Simulation summary

Formula  Space group  Case  Functional  Remark  Result
V_O in a-Ga2O3  -  structure 4, 180 atoms per cell  HSE06 + transition-state theory with r2SCAN prefactors  a learned potential made the glass; not checked against measurements; corrected for the glass's own relaxation; a lower path may be missing  lg(D / cm² s⁻¹) at 100 °C, Fermi level at EC, with trapping at charge 0 -30.4; lg(D / cm² s⁻¹) at 200 °C, Fermi level at EC, with trapping at charge 0 -24.0; lg(D / cm² s⁻¹) at 300 °C, Fermi level at EC, with trapping at charge 0 -19.9; lg(D / cm² s⁻¹) at 400 °C, Fermi level at EC, with trapping at charge 0 -17.0
amorphous 1:1:2 indium-gallium-zinc oxide  -  O atom (bonded to 1 In, 1 Ga and 1 Zn at 1.82 to 2.06 Å), undefected host, quenched structure no. 4  r²SCAN  such values missed their lab check; a learned potential made the glass  NQCC C_Q for ¹⁷O 4.67 MHz; asymmetry ηQ of the quadrupole coupling tensor 0.27
α-AlF3(01-12) with one added AlF3 unit  -  ligand transfer F* + HCOOH → HCOO* + HF, which hands HCOO to the added Al atom (originally bonded to 5 F), 1.92 nm² cell  HSE06-D3(BJ)//r2SCAN+rVV10  r2SCAN+rVV10 missed its lab check on barriers; a higher saddle may lie on the way; a lower path may exist; the barrier may be largely the molecule's release from another site; the product has a lower form  max_(i<j) (Ej − Ei) along the reaction path, including desorption 2.52 eV
Lu- and Nb-codoped o-HfO2 (Pca2₁), Lu at 3.12% and Nb at 3.12% of the cation sublattice  -  zero external stress, single Hf30LuNbO64 SQS cell, concerted ferroelectric switching via tetragonal geometry  r2SCAN+rVV10  this method missed its lab check; real films switch at far lower fields  intrinsic switching field from the maximum slope of the energy path, forward 18.5 MV/cm; intrinsic coercive field for backward switching, from the steepest slope of the energy path 18.1 MV/cm
gaseous BMe2(NEt2)  -  name: (diethylamino)dimethylborane  ωB97X-D3(BJ)  -  zero-point vibrational energy 5.975 eV
substitutional P at the Ti site 4.6 Å below the Si/Ti-terminated C54-TiSi2(131) surface  -  shortest axis a, longest axis c  RPBE on rescaled rev-vdW-DF2 geometries  the same calculation in rev-vdW-DF2 missed its lab check on pure metals  formation energy of substitutional P at the Ti site relative to PH3(g) − 3/2 H2(g) and Ti(s) 3.73 eV
gaseous RhCl(cod)  -  cod: 1,5-cyclooctadiene  PBE0-D3(BJ)  -  magnitude of the dipole moment 5.31 D; E_HOMO -6.53 eV; calculated E_LUMO − E_HOMO 4.46 eV; zero-point vibrational energy (ZPVE) 484.4 kJ/mol; molar entropy under standard conditions of pressure, 298 K 411 J/(mol K); harmonic wavenumber of the strongest infrared band 3026 cm^-1
amorphous In-Ga-Zn oxide (In:Ga:Zn = 3:1:2)  -  Ga atom (neighbours O at 1.82, 1.83 and 1.86 Å; H at 1.73 Å; nearest metal Zn at 2.99 Å; 1.73 Å from the defect) at an O vacancy holding one H (charge -1; as H on metal; the missing O was bonded to 1 In, 1 Ga and 2 Zn; nearest metals Zn at 1.9 Å, Ga at 1.9 Å, Zn at 2.4 Å, In at 3.2 Å and Ga at 3.4 Å)  r²SCAN  such values missed their lab check; a learned potential made the glass; it may ionize in a larger cell; metals trap two of the electrons, and in HSE06 such forms are almost never as stable as charge +1  NQCC C_Q for Ga-71 21.0 MHz; asymmetry ηQ of the quadrupole coupling tensor 0.23
Si(CH3)3 adsorbed on the Ru(0001) surface  -  -  optB88-vdW//rev-vdW-DF2  the same calculation in rev-vdW-DF2 missed its lab check  formation energy E_f with respect to gaseous CH4, SiH4 and H2 -0.42 eV
dissociative attachment process e + ZrCl2I → Cl⁻ + ZrClI in the gas phase  -  -  CCSD(T)//ωB97X-D3(BJ)  not checked against measurements  0 K thermochemical threshold energy 1.73 eV
a free-standing (100) film of 6 cation layers cut from monoclinic (P21/c) ZrO2  -  with 1 HF taken up on each face per 28 Å² cell  r2SCAN+rVV10  not checked against measurements  mean cation–fluorine bond length for 1-fold coordinated surface fluorine 1.97 Å; average net Bader charge of F with 1 cation neighbor at the surface -0.74 e; mean surface M–(μ_2-O) bond distance 1.97 Å; average Bader charge of 2-fold coordinated surface O -1.20 e; mean surface M–(μ_4-O) bond distance 2.22 Å; average Bader charge of 4-fold coordinated surface O -1.37 e
SiH3(NEt2) adsorbed on Ir(111), with a quarter layer of O in fcc hollows (2×2)  -  molecularly adsorbed at 0.98 per nm²  r2SCAN+rVV10  not checked against measurements; at best metastable, as a reacted form is lower in r2SCAN+rVV10  binding energy to the surface (negative if bound) -1.24 eV
amorphous Ga-Zn-O with Ga:Zn = 2:1  -  O atom (bonded to 3 Ga; 2.66 Å from the defect) at an O vacancy holding two H (charge +2; as one H on metal and a hydroxyl; the missing O was bonded to 3 Ga; nearest metals Ga at 1.6 Å, Ga at 2.0 Å, Ga at 2.3 Å, Zn at 3.1 Å and Ga at 3.2 Å)  r²SCAN  such values missed their lab check; a learned potential made the glass  NQCC C_Q for ¹⁷O 5.95 MHz; asymmetry ηQ of the quadrupole coupling tensor 0.36
ZnInGaO4 (zinc indium gallium oxide)  No. 160  As dopant on a Ga site, ordered host, defect charge +2, defect density 1E20/cm³, carrier scattering of phonons omitted, direction-averaged  PBEsol (partly with r2SCAN force constants) + T-matrix and Boltzmann transport  the same calculation in r2SCAN missed its lab check on dopants that give free carriers; the real, disordered material conducts heat much less well  lattice thermal conductivity at 300 K with defect scattering from the mass difference only 23.2 W m⁻¹ K⁻¹
the reaction CHNHC* → CNHC* + H* on Ni(111)  -  -  harmonic transition-state theory on RPBE//rev-vdW-DF2  -  log10 of the forward rate constant in s⁻¹ at 200 °C 3.4; log10 of the forward rate constant in s⁻¹ at 300 °C 5.2; log10 of the forward rate constant in s⁻¹ at 400 °C 6.4; log10(k_rev/s⁻¹) at 300 °C, per site at unit coverages 6.7
antipolar orthorhombic (Pbca) Hf0.5Zr0.5O2 with Gd on 6.25% of the cation sites, Ti on 3.12% of the cation sites and compensating vacancies on 1.56% of the O sites  -  stress-free, one quasi-random Zr15Hf14Gd2TiO63 cell  r²SCAN  not checked against measurements  smallest pseudocubic lattice constant 5.059 Å; middle pseudocubic lattice parameter 5.090 Å; pseudocubic long-axis length 5.264 Å
Ge-substituted ZrO2 (monoclinic, P21/c) with a Ge cation fraction of 3.12%  -  zero external stress, random alloy modelled by one Zr31GeO64 SQS  HSE  not checked against measurements  smallest pseudocubic lattice constant 5.141 Å; middle pseudocubic lattice parameter 5.172 Å; pseudocubic long-axis length 5.339 Å
gas-phase dissociative ionization e⁻ + MoCp2Cl2 → MoCp2Cl + Cl⁺ + 2 e⁻  -  -  r2SCAN-D4//ωB97X-D3(BJ)  not checked against measurements  0 K thermochemical threshold energy 15.98 eV
ZB AsIn  -  interstitial Cu, [defect] = 1×10²⁰ cm⁻³, q = +1, ignoring scattering from mobile carriers  PBEsol (partly with r2SCAN force constants) + T-matrix and Boltzmann transport  the same calculation in r2SCAN missed its lab check on dopants that give free carriers; the defect's scattering is probably a little low; the host's gap nearly or wholly closes in this functional  κL (300 K, massless defect, IFC perturbation only) 14.6 W m⁻¹ K⁻¹
Σ3 (11-1)/(-1-15)[1-10] asymmetric tilt GB in IrAl with the CsCl structure  -  -  r²SCAN  not checked against measurements  grain boundary energy 0.844 J m-2; excess volume divided by interface area, δV 0.33 Å
gaseous Ga(NEtMe)  -  name: (ethylmethylamido)gallium  ωB97M-V//ωB97X-D3(BJ)  not checked against measurements  ionization energy (adiabatic) 7.29 eV
on-top (AbA AbA) configuration of parallel double-layer WS2  -  under -4% biaxial strain, stacking listed bottom to top, anions in uppercase  r2SCAN+rVV10  not checked against measurements  ΔE relative to AbA BcB stacking 57.47 meV per unit cell; distance from the top atomic plane of the lower layer to the bottom atomic plane of the upper layer 3.706 Å
β1-Cu3Al  Fm-3m  r2SCAN structure  GGA-PBEsol  the lattice has imaginary phonons at 295 K in one or more functionals  areal ballistic conductance for transport normal to the (001) plane 1.04 ×10¹⁵ S/m²; areal ballistic conductance for transport normal to the (110) plane 1.03 ×10¹⁵ S/m²; areal ballistic conductance for transport normal to the (111) plane 1.09 ×10¹⁵ S/m²
YPdIn  P-62m  r2SCAN structure  HSE  -  ρ₀λ product along a (constant mean free path approximation) 25.9 ×10⁻¹⁶ Ω m²; ρλ along the c axis at constant λ 9.85 ×10⁻¹⁶ Ω m²; ρ0λ from the directionally averaged conductivity in the constant-mean-free-path approximation 16.8 ×10⁻¹⁶ Ω m²